Computed values

We ran LDA on rhombohedral WTe2 (R3m) and found that its hole mass (harmonic mean over directions) is 1.080 m_e. We ran non-SCC DFTB+LJ (tight binding) on a 2D sheet of orthorhombic BN (Fmm2) (4-layer slab) and found that its hole mass (harmonic mean over directions) is 0.652 m_e. We ran LDA (VWN) on monoclinic Li3Al2GaO6 (C2/m) and found that its hole mass (harmonic mean over directions) is 1.357 m_e. When a 2D sheet of tetradymite-type Bi2Te2Se (2-layer slab) is calculated with r²SCAN+D3(BJ), the hole mass (harmonic mean over directions) is 0.574 m_e. When hexagonal Cs3CuO (P6_3/mmc) is calculated with PBE+D3(BJ), the hole mass (harmonic mean over directions) is 6.332 m_e. We ran PBE+D3(BJ) on monoclinic Sn2Pt2S7Se (Cm) and found that its hole mass (harmonic mean over directions) is 0.583 m_e. We ran PBE on Al5P4As (I-4) and found that its hole mass (harmonic mean over directions) is 0.326 m_e, its shear modulus (Hill average) is 45.33 GPa, its Young's modulus (Hill average) is 114.3 GPa, its elastic constant C11 is 130.8 GPa and its elastic constant C12 is 49.00 GPa. We ran PBE+D3(BJ) on defect stannite ZnIn2Se4 (I-42m) and found that its hole mass (harmonic mean over directions) is 0.223 m_e. When Sc6AlInN8 (P2) is calculated with PBEsol, the hole mass (harmonic mean over directions) is 0.453 m_e and the energy of mixing from Sc3InN4 and Sc3AlN4 in the P2/c structure is 14.04 meV/atom. We ran LDA on a 2D sheet of trigonal SnPt3S8 (P-3m1) (2-layer slab) and found that its hole mass (harmonic mean over directions) is 0.792 m_e. We ran r2SCAN on a sheet of 3R-MoSSe (R3m) (2 layers) and found that its hole mass (harmonic mean over directions) is 1.001 m_e. When a sheet of HfSSe (P2/m) (1 layer) is calculated with r²SCAN+D3(BJ), the hole mass (harmonic mean over directions) is 0.208 m_e. When rhombohedral ScAlGa2O6 (R3) is calculated with PBEsol, the hole mass (harmonic mean over directions) is 2.071 m_e, the highest zone-centre vibration of the computed cell is 674.1 cm⁻¹ and the energy of mixing from AlGaO3 and ScGaO3 in the R3c structure is 14.12 meV/atom. When AlB3P2As2 (R3m) is calculated with PBE+D3(BJ), the hole mass (harmonic mean over directions) is 0.350 m_e. We ran PBEsol on BaSrAg4O4 (I-4m2) and found that its hole mass (harmonic mean over directions) is 0.510 m_e. We ran PBEsol+D3 on monoclinic SnCN2H5I2Br (Pm) and found that its hole mass (harmonic mean over directions) is 0.161 m_e. We ran PBEsol on Cd8Zn4Se5S3Te4 (P1) and found that its hole mass (harmonic mean over directions) is 0.216 m_e and its energy of mixing from Cd2ZnSe2Te and Cd2ZnS2Te in the Cm structure is -2.246 meV/atom. When monoclinic Al5P3Sb2 (Cm) is calculated with PBE, the hole mass (harmonic mean over directions) is 0.310 m_e. We ran PBEsol on tetragonal HfZrGe2O8 (I-4) (remark: doubtful) and found that its hole mass (harmonic mean over directions) is 1.431 m_e. We ran LDA on a 2D sheet of hexagonal MoSeTe (P6_3mc) (1-layer) and found that its hole mass (harmonic mean over directions) is 0.842 m_e. When rhombohedral BaSrF4 (R-3m) is calculated with LDA (VWN) (remark: doubtful), the hole mass (harmonic mean over directions) is 3.995 m_e. When trigonal AlGaI6O18 (P3) is calculated with PBEsol (remark: doubtful), the hole mass (harmonic mean over directions) is 4.635 m_e. When monoclinic Al2TaNbO8 (Cm) is calculated with PBE, the hole mass (harmonic mean over directions) is 2.946 m_e and the energy of mixing from AlTaO4 and AlNbO4 in the C2/m structure is 0.287 meV/atom. We ran PBE+D3(BJ) on a sheet of 1T-HfS2 (P-3m1) (2 layers) and found that its hole mass (harmonic mean over directions) is 0.260 m_e. When trigonal AgCuCl2 (P3m1) is calculated with PBE, the hole mass (harmonic mean over directions) is 0.837 m_e, the shear modulus (Hill average) is 5.93 GPa, the Young's modulus (Hill average) is 16.87 GPa, the elastic constant C11 is 40.09 GPa and the elastic constant C12 is 28.74 GPa. We ran LDA on GaAl5As3P3 (Pmm2) and found that its hole mass (harmonic mean over directions) is 0.264 m_e and its energy of mixing from GaAl5As6 and GaAl5P6 in the Pmm2 structure is 7.743 meV/atom. When rhombohedral Al2CS (R3m) is calculated with PBEsol, the hole mass (harmonic mean over directions) is 0.481 m_e, the shear modulus (Hill average) is 59.38 GPa, the Young's modulus (Hill average) is 148.3 GPa, the elastic constant C11 is 223.5 GPa and the elastic constant C12 is 67.22 GPa. When a 2D sheet of monoclinic Ge2SSe (P2_1/m) (1-layer) is calculated with GLLB-SC, the hole mass (harmonic mean over directions) is 0.314 m_e. We ran r²SCAN+D3(BJ) on tetragonal SiGe5N8 (I-4) (remark: doubtful) and found that its hole mass (harmonic mean over directions) is 1.449 m_e. We ran PBE on monoclinic Al2InGa5As8 (Cm) and found that its hole mass (harmonic mean over directions) is 0.075 m_e and its energy of mixing from In3Ga5As8 and Al3Ga5As8 in the Cm structure is 2.039 meV/atom. We ran PBE on rhombohedral NaLiTaNbO6 (R3) and found that its hole mass (harmonic mean over directions) is 2.610 m_e and its energy of mixing from NaLiNb2O6 and NaLiTa2O6 in the R3 structure is 2.164 meV/atom. We ran r²SCAN+D3(BJ) on a 2D sheet of monoclinic Mo3S4SeTe (Cm) (2-layer slab) and found that its hole mass (harmonic mean over directions) is 1.533 m_e.